rev-vdW-DF2 run on SeSnTe [P6₃mc] finished: enthalpy of formation = -0.1 eV atom⁻¹